DFT results

Within r2SCAN+D3(BJ), trigonal VMo₃S₇Te in P3m1, trigonal is found to have a ρ_calc of 5.162 g/cm3, a mean NN distance of 2.418 Å, an a-axis lattice constant of 3.215 Å, a c-axis length of 24.84 Å and an average distance from the V site to its 6 nearest neighbors of 2.364 Å.
Within SevenNet-0 (machine-learned potential), rhombohedral Hf₄Mo₃ in R3̄m, rhombohedral is found to have an enthalpy of formation of -0.06 eV per atom.
Within r²SCAN, trigonal Zr₂Au₄Cd₃ in P3̄m1, trigonal is found to have a density of states N(E) averaged over approximately E_F ± 0.2 eV of 0.417 states/eV per atom, a Hill shear modulus of 30.97 GPa, an E_Hill of 85.56 GPa, a C11 of 193.9 GPa, a C12 of 102.6 GPa and a C13 of 79.94 GPa.
orthorhombic V₂CoGa in Ama2, orthorhombic was studied in GGA-PBEsol, where its enthalpy of formation equals -0.26 eV per atom.
Within MACE-MPA-0 (machine-learned potential), monoclinic W₃Hf₂Ta₃C₈ in P2/m, monoclinic is found to have a lowest Γ-point phonon frequency excluding acoustic modes (imaginary reported as negative) of -47.84 cm-1.
tetragonal W₃MoCu₂Co₁₀ in P4/mmm, tetragonal (at 5 GPa) was studied in PBEsol+DMFT, where its largest long-lived d-shell local moment in the paramagnetic state equals 0.496 μ_B, its largest instantaneous d-shell magnetic moment equals 1.762 μ_B and its m*/m_band equals 1.537.
Within GLLB-SC, Mg3TeSe2 in Immm (-1% biaxial strain in the (010) plane) is found to have a computed lowest direct bandgap of 2.437 eV.
orthorhombic Nb₂Pd₃Pt₃ in Pmmm, orthorhombic was studied in SevenNet-0 (machine-learned potential), where its enthalpy of formation equals -0.57 eV per atom.
Within DFT-LDA, monoclinic Ti₆NbAl₅ in P2/m, monoclinic is found to have a density of states N(E) averaged over approximately E_F ± 0.4 eV of 0.861 states/eV per atom.
Hf3ZrO8 in I-42m (-2% biaxial strain in the (001) plane) was studied in HSE06@PBE, where its computed electronic band gap equals 6.48 eV.
Within SOGGA11, quaternary Heusler MnRhCoSn is found to have a volume per atom of 15.1 Å³/atom.
Within GGA-PBEsol, Cd4HgO5 in I4/m is found to have a volume per atom of 13.3 Å³/atom.